DFT results

| Formula | System | Method | Remark | ¹⁷O quadrupole coupling constant (C_Q) [MHz] | EFG tensor asymmetry |
|---|---|---|---|---|---|
| a-In-Zn-O (cation ratio In:Zn = 1:1) | O atom (neighbours Zn at 1.87 Å (which has 3 O), Zn at 1.94 Å (4 O), Zn at 2.03 Å (4 O), Zn at 2.14 Å (4 O); 2.28 Å from the defect) at an O vacancy (charge +2; the missing O was bonded to 1 In and 2 Zn; nearest metals Zn at 2.1 Å, Zn at 2.1 Å, In at 2.5 Å, In at 3.4 Å and Zn at 3.5 Å) | r2SCAN | such values missed their lab check; a learned potential made the glass | 4.43 | 0.63 |